Simulation summary

Q: What does r²SCAN+rVV10 give for Cs$_2$OsCl$_4$F$_2$ (I4/mmm)?
A: The magnetic moment per atom is 0.00 μB per atom.

Q: What does r²SCAN give for stannite Cu2MnSnSe4 (I-42m)?
A: The magnetic moment per atom is 0.00 μB per atom.

Task: estimate the GGA-PBE result for SrCuMn2O6 (C2/m).
Answer: magnetic moment per atom 0.00 μB per atom

Q: What does r²SCAN give for CsIO4 (P4/nbm)?
A: The magnetic moment per atom is 0.00 μB per atom.

Task: estimate the r²SCAN result for the Pt-Cu-Ga compound Pt$_2$CuGa (Fm$\bar{3}$m).
Answer: magnetic moment per atom 0.00 μB per atom

Q: What does r²SCAN+U give for Li$_2$AlCrO$_4$ (lithium aluminum chromium oxide) (P2/c)?
A: The magnetic moment per atom is 0.00 μB per atom.

Q: What does r²SCAN+rVV10 give for CuMgAlCl$_6$ (copper magnesium aluminum chloride) (P1)?
A: The magnetic moment per atom is 0.00 μB per atom.

Q: What does r²SCAN give for NaAcTi$_2$O$_6$ (sodium actinium titanium oxide) (Fm$\bar{3}$m)?
A: The magnetic moment per atom is 0.00 μB per atom.